Calculated properties

At the r2SCAN with half a core hole level, an O atom (neighbours Ga at 1.83 Å (which has 4 O), Ga at 1.93 Å (5 O), Ga at 1.99 Å (5 O); 2.71 Å from the defect) at an O vacancy (charge +2; the missing O was bonded to 1 In and 2 Ga; nearest metals In at 2.0 Å, Ga at 2.7 Å, Ga at 3.0 Å, Ga at 3.2 Å and Ga at 3.7 Å) in amorphous InGaZnO4 of low density (4.75 g/cm³) (1 eV broadening, energy scale calibrated to ZnO's measured peak) (remark: such values missed their lab check; a learned potential made the glass; includes a lasting rearrangement of the glass) shows an onset of the O K-edge absorption (where the cross-section reaches 0.25 Mb) of 532.37 eV, a centroid of the O K-edge absorption (over 528 to 548 eV) of 539.29 eV, a peak energy of the O K-edge absorption (1st of 3 peaks) of 535.1 eV, a peak energy of the O K-edge absorption (2nd of 3 peaks) of 536.8 eV and a peak energy of the O K-edge absorption (3rd of 3 peaks) of 540.1 eV.

According to r2SCAN with half a core hole, an O atom (of a hydroxyl; neighbours Ga at 1.93 Å (which has 4 O), Ga at 2.17 Å (5 O); H at 0.971 Å; 0.97 Å from the defect) at interstitial H (charge +1; as a hydroxyl; nearest metals Ga at 2.4 Å, Ga at 2.7 Å, Ga at 2.7 Å, Ga at 3.4 Å and In at 3.5 Å) in amorphous InGaZnO_x (In/Ga/Zn molar ratio 2/3/1) (spectral broadening 1 eV, measured ZnO peak used as the energy calibration standard) (remark: such values missed their lab check; a learned potential made the glass) has an onset of the O K-edge absorption (where the cross-section reaches 0.25 Mb) of 534.60 eV, a centroid of the O K-edge absorption (over 528 to 548 eV) of 540.01 eV, a peak energy of the O K-edge absorption (1st of 3 peaks) of 537.0 eV, a peak energy of the O K-edge absorption (2nd of 3 peaks) of 539.6 eV and a peak energy of the O K-edge absorption (3rd of 3 peaks) of 545.8 eV.

At the LAK with a full core hole on r2SCAN geometries level, an O atom (neighbours Zn at 1.96 Å (which has 4 O), Zn at 2.08 Å (4 O), Zn at 2.08 Å (4 O), In at 2.09 Å (5 O)) in indium zinc oxide (amorphous, 1 In per 5 Zn) (defect-free, quenched sample 6, rearranged to a lower-energy structure, broadened by 1 eV, energy axis aligned to the experimental ZnO peak) (remark: such values missed their lab check; a learned potential made the glass) shows an onset of the O K-edge absorption (where the cross-section reaches 0.25 Mb) of 531.57 eV, a centroid of the O K-edge absorption (over 528 to 548 eV) of 538.54 eV, a peak energy of the O K-edge absorption (1st of 3 peaks) of 533.0 eV, a peak energy of the O K-edge absorption (2nd of 3 peaks) of 535.4 eV and a peak energy of the O K-edge absorption (3rd of 3 peaks) of 538.6 eV.

At the r2SCAN with a full core hole level, an O atom (neighbours Ga at 1.86 Å (which has 4 O), In at 2.09 Å (5 O), Ga at 2.12 Å (5 O), In at 2.26 Å (6 O)) in indium gallium oxide (amorphous, 1 In per 2 Ga) (no defects, quench #4, broadening = 1 eV, energy calibrated to expt. ZnO peak) (remark: such values missed their lab check; a learned potential made the glass) shows an onset of the O K-edge absorption (where the cross-section reaches 0.25 Mb) of 532.21 eV, a centroid of the O K-edge absorption (over 528 to 548 eV) of 538.82 eV, a peak energy of the O K-edge absorption (1st of 4 peaks) of 533.6 eV, a peak energy of the O K-edge absorption (2nd of 4 peaks) of 536.8 eV, a peak energy of the O K-edge absorption (3rd of 4 peaks) of 539.7 eV and a peak energy of the O K-edge absorption (4th of 4 peaks) of 546.4 eV.

At the r2SCAN with half a core hole level, an O atom (of a hydroxyl; neighbours Ga at 1.88 Å (which has 4 O), Ga at 1.90 Å (4 O); H at 1.003 Å; 1.0 Å from the defect) at interstitial H (charge +1; as a hydroxyl; nearest metals Ga at 2.4 Å, Ga at 2.5 Å, Zn at 2.8 Å, Zn at 2.8 Å and Ga at 3.0 Å) in amorphous Ga-Zn oxide (Ga:Zn = 1:1) (1 eV broadening, energy scale calibrated to ZnO's measured peak) (remark: such values missed their lab check; a learned potential made the glass) shows an onset of the O K-edge absorption (where the cross-section reaches 0.25 Mb) of 534.55 eV, a centroid of the O K-edge absorption (over 528 to 548 eV) of 540.61 eV, a peak energy of the O K-edge absorption (1st of 2 peaks) of 539.8 eV and a peak energy of the O K-edge absorption (2nd of 2 peaks) of 541.4 eV.

According to r2SCAN with half a core hole, the mean spectrum of 8 random O atoms in amorphous Ga2O3 (defect-free, quenched sample 5, 1 eV broadening, energy scale calibrated to ZnO's measured peak) (remark: such values missed their lab check; a learned potential made the glass) has an onset of the O K-edge absorption (where the cross-section reaches 0.25 Mb) of 532.67 eV, a centroid of the O K-edge absorption (over 528 to 548 eV) of 539.45 eV and a peak energy of the O K-edge absorption (the only peak) of 535.3 eV.

According to r2SCAN with half a core hole, an O atom (neighbours Ga at 1.88 Å (which has 4 O), Ga at 2.15 Å (6 O), In at 2.18 Å (6 O), In at 2.38 Å (6 O)) in indium gallium oxide (amorphous, 3 In per 1 Ga) (no defects, quench #5, broadening = 1 eV, energy calibrated to expt. ZnO peak) (remark: such values missed their lab check; a learned potential made the glass) has an onset of the O K-edge absorption (where the cross-section reaches 0.25 Mb) of 531.99 eV, a centroid of the O K-edge absorption (over 528 to 548 eV) of 538.55 eV, a peak energy of the O K-edge absorption (1st of 3 peaks) of 534.9 eV, a peak energy of the O K-edge absorption (2nd of 3 peaks) of 538.6 eV and a peak energy of the O K-edge absorption (3rd of 3 peaks) of 540.8 eV.

At the r2SCAN with a full core hole level, an O atom (neighbours Zn at 1.95 Å (which has 4 O), In at 2.02 Å (5 O), In at 2.04 Å (4 O); 2.39 Å from the defect) at an O vacancy (charge +2; the missing O was bonded to 3 In and 1 Zn; nearest metals In at 2.3 Å, Zn at 2.5 Å, In at 2.7 Å, In at 3.2 Å and In at 3.3 Å) in indium zinc oxide (amorphous, 1 In per 2 Zn) (spectral broadening 1 eV, measured ZnO peak used as the energy calibration standard) (remark: such values missed their lab check; a learned potential made the glass) shows an onset of the O K-edge absorption (where the cross-section reaches 0.25 Mb) of 531.35 eV, a centroid of the O K-edge absorption (over 528 to 548 eV) of 538.36 eV, a peak energy of the O K-edge absorption (1st of 2 peaks) of 533.0 eV and a peak energy of the O K-edge absorption (2nd of 2 peaks) of 536.5 eV.

At the LAK with a full core hole on r2SCAN geometries level, an O atom (of a hydroxyl; neighbours Ga at 1.84 Å (which has 4 O), Ga at 1.89 Å (5 O); H at 1.044 Å; 1.04 Å from the defect) at interstitial H (charge +1; as a hydroxyl; nearest metals Ga at 2.3 Å, Ga at 2.4 Å, Zn at 2.4 Å, Ga at 2.7 Å and Ga at 2.8 Å) in gallium zinc oxide (amorphous, 5 Ga per 1 Zn) (spectral broadening 1 eV, measured ZnO peak used as the energy calibration standard) (remark: such values missed their lab check; a learned potential made the glass) shows an onset of the O K-edge absorption (where the cross-section reaches 0.25 Mb) of 534.30 eV, a centroid of the O K-edge absorption (over 528 to 548 eV) of 540.05 eV, a peak energy of the O K-edge absorption (1st of 2 peaks) of 538.7 eV and a peak energy of the O K-edge absorption (2nd of 2 peaks) of 541.2 eV.

At the r2SCAN with half a core hole level, an O atom (neighbours Ga at 1.88 Å (which has 4 O), Ga at 1.90 Å (4 O), Ga at 1.94 Å (4 O)) in gallium zinc oxide (amorphous, 2 Ga per 1 Zn) (no defects, quench #6, broadening = 1 eV, energy calibrated to expt. ZnO peak) (remark: such values missed their lab check; a learned potential made the glass) shows an onset of the O K-edge absorption (where the cross-section reaches 0.25 Mb) of 533.34 eV, a centroid of the O K-edge absorption (over 528 to 548 eV) of 538.98 eV and a peak energy of the O K-edge absorption (the only peak) of 537.6 eV.

According to LAK with a full core hole on r2SCAN geometries, an O atom (of a hydroxyl; neighbours Ga at 1.91 Å (which has 5 O), Ga at 2.08 Å (5 O), In at 2.52 Å (6 O); H at 0.978 Å; 0.98 Å from the defect) at interstitial H (charge +1; as a hydroxyl; nearest metals Ga at 2.4 Å, In at 2.4 Å, Ga at 2.6 Å, Ga at 2.6 Å and In at 2.8 Å) in indium gallium oxide (amorphous, 2 In per 1 Ga) (spectral broadening 1 eV, measured ZnO peak used as the energy calibration standard) (remark: such values missed their lab check; a learned potential made the glass; includes a lasting rearrangement of the glass) has an onset of the O K-edge absorption (where the cross-section reaches 0.25 Mb) of 534.09 eV, a centroid of the O K-edge absorption (over 528 to 548 eV) of 539.48 eV, a peak energy of the O K-edge absorption (1st of 2 peaks) of 536.5 eV and a peak energy of the O K-edge absorption (2nd of 2 peaks) of 539.5 eV.

According to r2SCAN with a full core hole, an O atom (neighbours Ga at 1.83 Å (which has 4 O), Zn at 1.88 Å (4 O), In at 2.15 Å (6 O)) in amorphous InGaZnO_x (In/Ga/Zn molar ratio 1/4/1) (no defects, quench #8, broadening = 1 eV, energy calibrated to expt. ZnO peak) (remark: such values missed their lab check; a learned potential made the glass) has an onset of the O K-edge absorption (where the cross-section reaches 0.25 Mb) of 532.46 eV, a centroid of the O K-edge absorption (over 528 to 548 eV) of 538.53 eV, a peak energy of the O K-edge absorption (1st of 4 peaks) of 534.3 eV, a peak energy of the O K-edge absorption (2nd of 4 peaks) of 536.1 eV, a peak energy of the O K-edge absorption (3rd of 4 peaks) of 538.0 eV and a peak energy of the O K-edge absorption (4th of 4 peaks) of 546.3 eV.